the reaction CH4* → CH3* + H* on Ni/Si-terminated NiSi(111) precovered with 5.2 CH3 per nm², 1.16 nm² cell; RPBE//rev-vdW-DF2; activation barrier from the adsorbed reactant 2.10 eV; reverse activation barrier from the separately adsorbed products 0.70 eV; energy of the transition state relative to the gas-phase reactant 2.18 eV; energy of the transition state less that on the clean surface, both relative to the gas 0.69 eV
Me-amd* → CH3NC(CH3)NCH2* + H* on the (110) surface of CoSi2, Co/Si-terminated, Me-amd: N,N'-dimethylacetamidinate; r2SCAN+rVV10//rev-vdW-DF2 (remark: the same calculation in rev-vdW-DF2 missed its lab check); activation barrier from the adsorbed reactant 0.91 eV
the reaction CH2NH2* → CHNH2* + H* on Al-terminated Ni2Al3(10-11); r2SCAN+rVV10//rev-vdW-DF2 (remark: the same calculation in rev-vdW-DF2 missed its lab check); activation barrier from the adsorbed reactant 1.74 eV
*CH3C(O)2CHC(O)O → *CH3C(O)2CC(O)O + *H over Rh(100); RPBE//rev-vdW-DF2; activation barrier from the adsorbed reactant 0.91 eV
Cl-loss step SiH2Cl* → SiH2* + Cl* on the ScSi(010) slab (Sc/Si-terminated, bulk cell edges c < a < b); RPBE//rev-vdW-DF2; activation barrier from the adsorbed reactant 0.02 eV
the reaction AlI3* → AlI2* + I* on Al/Ni-terminated NiAl(110) precovered with 2.4 dmap per nm², 1.64 nm² cell, dmap: 1-dimethylamino-2-propoxide; rev-vdW-DF2 (remark: this method missed its lab check on clean surfaces' barriers; it may split as it lands; the layer has a lower arrangement that the search missed; the saddle has no imaginary mode on a rigid slab); activation barrier from the adsorbed reactant 0.40 eV
*CH3C(CH3)OH → *CH3C(CH3)O + *H over Pt(111); RPBE//rev-vdW-DF2; activation barrier from the adsorbed reactant 0.93 eV
bond-breaking step CH3CH2OH* → CH2CH2OH* + H* on fluorine-precovered ruthenium (0001), 11.8 F nm⁻², lateral cell area: 1.02 nm²; rev-vdW-DF2 (remark: this method missed its lab check on clean surfaces' barriers; the barrier may be too high, as the path starts above the reactants' lowest state); activation barrier from the adsorbed reactant 1.66 eV; reverse activation barrier from the separately adsorbed products 0.21 eV; energy of the transition state less that on the clean surface, both relative to the gas 0.35 eV
the reaction CH3CH* → CH2CH* + H* on Si/Ti-terminated Ti5Si3(0001); rev-vdW-DF2 (remark: this method missed its lab check; the program warned about an electronic state); activation barrier from the adsorbed reactant 0.82 eV
splitting of adsorbed SiI3N(CH3)2 into adsorbed SiI2N(CH3)2 and one iodine adatom on the silicon-terminated (210) face of HfSi (axis lengths b < c < a); r2SCAN+rVV10//rev-vdW-DF2 (remark: the same calculation in rev-vdW-DF2 missed its lab check; an adsorbate has partly split; it probably has a faster way to split; further bonds break past the saddle); activation barrier from the adsorbed reactant 0.13 eV
reaction Zr(CH3O)(MeCp)(CH3)* → Zr(CH3O)(MeCp)* + CH3* on Si-terminated ZrSi2(021) (axes c < a < b); optB88-vdW//rev-vdW-DF2 (remark: the same calculation in rev-vdW-DF2 missed its lab check; DFT didn't follow the whole path); activation barrier from the adsorbed reactant 0.35 eV
the reaction Zr(N(CH3)2)* → Zr(CH3NCH2)* + H* on Al-terminated D023-ZrAl3(110); RPBE//rev-vdW-DF2 (remark: the barrier may be too low, as DFT didn't follow the whole path); activation barrier from the adsorbed reactant 1.19 eV